{"compound": "the aqueous conversion of [WO3(C6H5O)(OH)]²⁻ (distorted trigonal bipyramidal, singlet, ligand bound by 1 phenolic O) to [WO2(C6H5O)(OH)3]²⁻ (octahedral, singlet, ligand bound by 1 phenolic O)", "system": "balanced by liquid water; ligand, in any protonation state: phenolate", "method": "r²SCAN-D4/SMD//B3LYP-D4 with no outer waters", "remark": "not checked against measurements", "standard Gibbs energy difference (products − reactants) at 25 °C [kJ/mol]": 17.4}
{"compound": "amorphous In-Ga-Zn oxide (In:Ga:Zn = 3:1:1)", "system": "Ga atom (neighbours O at 1.85, 1.85 and 2.03 Å; nearest metal In at 3.17 Å; 3.23 Å from the defect) with the most spin in its sphere at an O vacancy holding one H (charge 0; as H on metal; the missing O was bonded to 2 In and 2 Zn; nearest metals Zn at 1.8 Å, In at 2.1 Å, Zn at 2.5 Å, In at 2.5 Å and Zn at 3.7 Å)", "method": "LAK on r²SCAN geometries", "remark": "not checked against measurements; a learned potential made the glass; it may ionize in a larger cell; the isotropic part lacks core polarization; this form is never the stable one in HSE06", "⁶⁹Ga isotropic hyperfine coupling constant [MHz]": 3847, "smallest-magnitude principal value of the ⁶⁹Ga hyperfine tensor [MHz]": 3766, "principal ⁶⁹Ga hyperfine coupling constant of intermediate magnitude [MHz]": 3767, "⁶⁹Ga hyperfine coupling Azz (largest-magnitude principal value) [MHz]": 4007}
{"compound": "diamond cubic silicon", "system": "Mg interstitial defect, charge +1, spin 1/2, about Td symmetry, nucleus: Si with 4 Si at 2.36 Å, 7.09 Å from the atom with the most spin, mean of 4 alike", "method": "HSE06", "remark": "probably depends on the cell's size; sensitive to the k-mesh; rough, as it's sensitive to the k-mesh; the isotropic part lacks core polarization", "²⁹Si A-tensor principal component of least magnitude [MHz]": -8.27, "²⁹Si hyperfine parameter A2 (principal values ordered by magnitude) [MHz]": -8.27, "largest-magnitude principal component of A(²⁹Si) [MHz]": -8.47}
{"compound": "wurtzite aluminum nitride", "space_group": "P6_3mc, no. 186", "system": "aluminum–nitrogen divacancy, N↑ − N↓ equivalent to 1 μB at q = +3 and 0 μB at q = +2, higher-lying local minimum at q = +2", "method": "HISS", "remark": "the spin is unsure; may be a broken-symmetry spin state; the carrier changes its orbital on the way; such barriers missed their lab check, and real ones can be far lower", "classical hole capture barrier at charge +2 from the configuration coordinate diagram [eV]": 0.00, "ΔEb for h⁺ capture (Marcus), initial charge state +2 [eV]": 0.01}
{"compound": "clean (111) surface of Cu2O following HBr adsorption to a coverage of 4.8 molecules/nm²", "system": "removal of one surface atom as H2O(g), surface area of 1.24 nm² per cell", "method": "r²SCAN+rVV10", "remark": "not checked against measurements; a rebuilt layer, which a real surface needn't reach; an upper bound", "minimum removal energy over the sites sampled, any ligands coming from the surface [eV]": 0.67}
{"compound": "rupture of the Si–N linkage of SiH(OH)2-NHSiH3, a molecular model of silicon nitride, by F⁻ together with NH4⁺ in aqueous medium", "system": "3 additional explicit water molecules, 1 M preassociated etchant, associative pathway", "method": "DLPNO-CCSD(T)/CBS//B3LYP-D4 plus ωB97M-V/SMD solvation", "remark": "this method missed its lab check; ωB97M-V's Si-N barriers are far below those from measured etch rates", "Gibbs free energy barrier at 25 °C (largest rise from the reactants or any preceding minimum) [kJ/mol]": 63.2, "log10 of the per-bond transition state theory rate in s⁻¹ at 25 °C with 1 M preformed etchant complex": 1.7}
{"compound": "P-doped 2H-MoS2 (P63/mmc) with 1.56% of S sites substituted (5.8×10²⁰ cm⁻³)", "system": "bulk layered host at its undoped r2SCAN+rVV10 lattice constants, regularly spaced neutral dopants, without spin-orbit effects", "method": "HSE06 on r²SCAN+rVV10 geometries", "remark": "not checked against measurements", "doped-to-undoped band velocity ratio at the Fermi surface, corrected for supercell band folding": 0.98, "spectral weight of the unfolded band at the Fermi surface [%]": 78, "fraction of the band's weight on phosphorus at the Fermi surface [%]": 5.9, "band weight on replaced host atom (undoped, at FS) [%]": 0.5}
{"compound": "clean C54-TiSi2(001)", "system": "surface Ti atom (bonded to 6 Si, and to O of the adsorbate; 0.1 Å below the adsorbate-free surface's top heavy atom) beside reacted Mo(CO)6 (split into C6MoO5 (on Si and Ti) and O (on Si and Ti)), coverage 0.64 × 10¹⁴ cm⁻²", "method": "r²SCAN on r²SCAN+rVV10 geometries", "remark": "the thin slab distorts; the surface is metastable, as it has a lower form; other products may be lower", "ground-state q_Bader(Ti) [e]": 1.28, "Bader charge on Ti in the core-hole state, including the charge of the hole [e]": 0.87}
{"compound": "amorphous indium zinc oxide with an atomic In:Zn ratio of 5:1", "system": "O atom (of a hydroxyl; neighbours Zn at 1.98 Å (which has 4 O), Zn at 2.12 Å (5 O), In at 2.21 Å (6 O); H at 1.026 Å; 1.03 Å from the defect) at interstitial H (charge +1; as a hydroxyl; nearest metals Zn at 2.5 Å, Zn at 2.5 Å, In at 2.7 Å, In at 2.7 Å and In at 2.8 Å)", "method": "r²SCAN with a full core hole", "remark": "such values missed their lab check; a learned potential made the glass", "O K-edge absorption onset shift relative to the same atom without the defect [eV]": 2.16, "centre-of-gravity shift of the O K-edge absorption spectrum with respect to the same atom in the defect-free cell [eV]": 1.38}
{"compound": "Re", "space_group": "P63/mmc", "system": "free-standing 0.77 nm diameter [10-10] nanowire, 15 atoms per repeat", "method": "r2SCAN", "bond deficit of the ideal cut normalised to the bulk bond count (r_cut = 3.29 Å) [%]": 34, "share of atoms with fewer nearest neighbours than in the bulk (ideal cut) [%]": 93}
{"compound": "α-quartz SiO2(0001) with 9.7 geminal silanols per nm²", "system": "one impact of a neutral 25 eV Ar atom, incident along the normal, on a line that passes 1.53 Å from O at the top and 1.77 Å from H 0.1 Å below the top, slab at 0 K, depths below the host's highest atom, negative above it", "method": "r²SCAN molecular dynamics", "remark": "the total energy wasn't well conserved; one trajectory, not a mean", "increase in potential energy at t = 289.4 fs [eV]": 8.37, "increase in potential energy at t = 329.9 fs [eV]": 7.23}
{"compound": "amorphous mixed oxide of indium, gallium and zinc in the atomic proportions 4:1:1", "system": "Ga atom (bonded to 5 O at 1.88 to 2.22 Å), quenched, defect-free, sample ID 5", "method": "LAK on r²SCAN geometries", "remark": "such values missed their lab check; a learned potential made the glass", "C_Q(⁷¹Ga) [MHz]": -11.2}
{"compound": "indium gallium zinc oxide", "space_group": "R3m, no. 160", "system": "Rh-for-In substitution, ordered model, charge q = 0", "method": "PBEsol", "Rh–O distance to the 6 nearest O neighbors [Å]": 2.07, "spring constant along the Rh–O axis for each of the 6 nearest O atoms [eV/Å²]": 6.4}
{"compound": "amorphous indium zinc oxide with an atomic In:Zn ratio of 2:1", "system": "In atom (bonded to 5 O at 2.05 to 2.23 Å), quenched, defect-free, sample ID 3", "method": "LAK on r²SCAN geometries", "remark": "such values missed their lab check, which had only other elements; a learned potential made the glass", "QCC C_Q for In-115 [MHz]": -221}
{"compound": "bare diamond(100) with an (2×1) reconstruction of symmetric dimers", "system": "C atom (bonded to 3 H and C) of intact adsorbed acetic acid, coverage 0.99 × 10¹⁴ cm⁻²", "method": "r²SCAN on r²SCAN+rVV10 geometries", "remark": "a lower magnetic state wasn't used; at best metastable, as a reacted form is lower", "ground-state q_Bader(C) [e]": 0.00, "Bader charge on C in the core-hole state, including the charge of the hole [e]": -1.13, "adsorbate's uptake of Bader electrons in response to core ionisation (overstates the charge transfer)": 0.28}
{"compound": "Zn-decorated Σ3(110) twist GB in bcc-Mo", "system": "1.19 at/nm² of solute", "method": "RPBE", "remark": "the same calculation in r2SCAN missed its lab check", "impurity segregation energy at its preferred segregation site, relative to its preferred site in bulk molybdenum (negative if bound) [eV]": -0.12}
{"compound": "Al(iPr-amd)Cl2 adsorbed on Al/Cu-terminated θ-CuAl2(101)", "system": "iPr-amd: N,N'-diisopropylacetamidinate", "method": "r²SCAN+rVV10//rev-vdW-DF2", "remark": "the same calculation in rev-vdW-DF2 missed its lab check", "ΔE_ads (negative for stable adsorption) [eV]": -1.35, "formation energy E_f with respect to solid aluminum and gaseous CH4, NH3, HCl and H2 [eV]": 2.41}
{"compound": "reaction Al(Me-amd)I2* → Al(Me-amd)I* + I* on Al/Cu-terminated η2-CuAl(001) (axes b < c < a)", "system": "Me-amd: N,N'-dimethylacetamidinate", "method": "rev-vdW-DF2", "r(Al···I) of the scissile bond in the transition structure [Å]": 3.64, "modulus of the imaginary harmonic frequency of the transition structure on a rigid slab [cm-1]": 17, "transition-state net Bader charge of the adsorbate [e]": -1.69, "ZPE correction to Ea,fwd [eV]": 0.00}
{"compound": "gaseous ZnMe(NEtMe)", "system": "name: (ethylmethylamido)(methyl)zinc", "method": "G0W0@ωB97X-D3(BJ)//ωB97X-D3(BJ)", "remark": "not checked against measurements", "binding energy of the occupied level numbered 2 from the HOMO, degenerate sets counted once [eV]": 10.2, "binding energy of the occupied level numbered 3 from the HOMO, degenerate sets counted once [eV]": 11.5, "binding energy of the occupied level numbered 4 from the HOMO, degenerate sets counted once [eV]": 12.3, "binding energy of the occupied level numbered 5 from the HOMO, degenerate sets counted once [eV]": 12.6, "binding energy of the occupied level numbered 6 from the HOMO, degenerate sets counted once [eV]": 13.3, "binding energy of the occupied level numbered 7 from the HOMO, degenerate sets counted once [eV]": 13.5}
{"compound": "the fourth transition state in the aqueous cleavage of the Si-N bond of SiF3-N(SiH3)2 (a cluster model of silicon nitride) by F⁻", "system": "6 further explicit waters, etchant at 1 mol/L, associative path; at this point: Si-N breaks", "method": "B3LYP-D4/C-PCM", "Si(central)–N(leaving) bond length [Å]": 2.706, "abs(ν_imag) [cm-1]": 72}
{"compound": "interphase-boundary diffusion of Au along coincidence-matched Rh(111)/Al-terminated α-Al2O3(0001)", "system": "3:1 lattice match, 30° rotation, strains of -2.2% and -2.2% in Al2O3", "method": "PBEsol", "remark": "the same calculation in r2SCAN missed its lab check; an idealized interface; the cell's two interfaces act on each other across the thin layer", "energy of Au in the substitutional position above its ground-state configuration there [eV]": 0.00, "relative energy of the substitutional Au–vacancy pair on Rh sites, referenced to the most stable Au state there [eV]": 0.88}
{"compound": "an extra Ir atom in amorphous Zr2Al2O7", "system": "charge -1, Fermi level at mid-gap, mean over cells' lowest sites", "method": "PBEsol on r²SCAN geometries", "remark": "not checked against measurements; a learned potential made the glass", "insertion energy relative to bulk Ir [eV]": 4.36, "solution energy with a gas-phase Ir atom as reference [eV]": -4.02}
{"compound": "O-deficient site (V_O) with added H close to the a-La2O3/a-SiO2 interface", "system": "in the amorphous La2O3, 1.8 Å away from interface 1", "method": "HSE06", "remark": "one site in one model; shallow levels aren't counted; the passivant doesn't stay bonded at the defect; includes a wider rearrangement of the stack", "thermodynamically stable charge state with EF at the valence band maximum of amorphous La2O3 [e]": 3, "stable charge q with the Fermi energy at the amorphous La2O3 conduction-band edge [e]": -1}
{"compound": "non-crystalline MgSiO3", "system": "one N2 molecule, min.-energy site, 1 cell, d(center–nearest atom) = 2.6 Å in pristine glass, min. contact d(N···Mg) = 2.19 Å", "method": "r²SCAN+rVV10", "remark": "not checked against measurements; a learned potential made the glass; bonds of the glass change", "binding energy of the dissolved species in the host (free gas as zero, negative if bound) [eV]": 0.25, "change in zero-point energy on dissolution [eV]": 0.07}
{"compound": "amorphous In-Ga-Zn oxide (In:Ga:Zn = 5:1:6)", "system": "In atom (bonded to 6 O; 3.49 Å from the defect) at an O vacancy with one H 2.0 Å away (charge -1; as H on metal; the missing O was bonded to 1 In, 1 Ga and 1 Zn; the metals nearest to the vacant site are Zn at 1.6 Å, Ga at 1.7 Å, In at 2.3 Å, Zn at 3.4 Å and In at 3.4 Å)", "method": "r2SCAN", "remark": "not checked against measurements; a learned potential made the glass; it may ionize in a larger cell; metals trap two of the electrons, and in HSE06 such forms are almost never as stable as charge +1; without the cell's charged background, about 0.2 eV higher per unit of positive charge; with the core hole its sign may differ", "In 1s binding energy shift in the initial-state approximation, relative to the In mean in the pristine film [eV]": -0.37, "In 1s binding energy shift without final-state effects, relative to the same atom in the absence of the defect [eV]": -0.16}
{"compound": "TiTaN2", "space_group": "I41/amd", "system": "F migration by the interstitial mechanism, in the fastest direction, nearly isotropic", "method": "RPBE + harmonic transition-state theory on rescaled r²SCAN geometries and vibrations", "remark": "not checked against measurements; the real crystal is probably full of vacancies, unlike this ideal one; most of the impurity would be trapped at vacancies, so a measured diffusivity would be lower", "log₁₀ D (D in m²/s) at 100 °C": -19.0, "log₁₀ D (D in m²/s) at 400 °C": -13.5, "log₁₀ D (D in m²/s) at 800 °C": -11.0, "Arrhenius activation energy Ea of diffusion at 400 °C [eV]": 0.90, "log₁₀[D₀/(m² s⁻¹)] at 400 °C": -6.8}
{"compound": "monoclinic HfO2", "space_group": "P21/c", "system": "Sn on Hf's site next to interstitial Cu, charge 0, spin 1/2, about C1 symmetry, nucleus: O with 3 Hf at 2.12 to 2.26 Å and 1 Sn at 2.21 Å, 2.21 Å from the atom with the most spin", "method": "DD-PBE0 on HSE06 geometries", "remark": "this charge is never the stable one", "¹⁷O A_iso [MHz]": -58.5, "¹⁷O anisotropic hfi parameter (A∥ − a)/2 [MHz]": -7.13, "e²qQ/h for ¹⁷O [MHz]": -1.94, "Voronoi spin population of the atom [electrons]": 0.055}
{"compound": "non-crystalline Na2Si2O5", "system": "one H2O molecule, at one cell's bottleneck, in a ring of 4 Na, 2 Si and 6 O atoms, centred 1.94 Å from the nearest atom of the undisturbed glass, closest contact H to O 1.48 Å", "method": "r²SCAN+rVV10", "remark": "a learned potential made the glass; bonds of the glass change; for the intact gas, which may also react with the glass; one of the path's saddles is unconfirmed, so the barrier may be too low; a lower path may be missing", "hop length [Å]": 4.4, "maximum displacement of any glass atom between the initial and final states of the hop [Å]": 0.6, "single-hop migration barrier from the shallower site (coarser settings) [eV]": 0.65, "ETS − E(deeper site) for that single hop at coarser settings [eV]": 1.24}
{"compound": "wet-etch step in which aqueous OH⁻ cleaves the SiC or SiCO model cluster SiF3-CH2CH2SiH3 at the Si-C bond", "system": "1 M etchant, 3 more waters treated explicitly, associative channel, distinct from the lowest-lying path found", "method": "LC-ωPBE-D3(BJ)/SMD//B3LYP-D4", "remark": "this method missed its lab check; rough, as a constrained structure stands in for a saddle", "Gibbs free energy barrier at 25 °C (largest rise from the reactants or any preceding minimum) [kJ/mol]": 147.6}
{"compound": "InGaZnO4 (R3m) doped with lanthanum to 7.7×10²⁰ atoms/cm³ (6.25% of the zinc sites)", "system": "crystal with separate Ga and Zn layers, neutral dopants in a periodic supercell, undoped r2SCAN lattice parameters, without SOC", "method": "TASK on r²SCAN geometries", "remark": "not checked against measurements", "doped-to-undoped band velocity ratio at the Fermi surface, corrected for supercell band folding": 0.99, "spectral weight of the unfolded band at the Fermi surface [%]": 97, "fraction of the band's weight on lanthanum at the Fermi surface [%]": 0.5, "band weight on replaced host atom (undoped, at FS) [%]": 0.5}
{"compound": "gas-phase dissociation TiH(iPr)3 → Ti(iPr)3 + H", "method": "PBE0-D3(BJ)//ωB97X-D3(BJ)", "remark": "not checked against measurements", "bond dissociation energy at 0 K [eV]": 2.72}
{"compound": "gas-phase formation of SiHI3 and HCl from SiHClI2 and HI by protonolysis", "method": "ωB97M-V//ωB97X-D3(BJ)", "remark": "this method missed its lab check on activation energies", "H(TS) − H(separated reactants) at 298 K on the singlet (S = 0) surface [kJ/mol]": 168.1}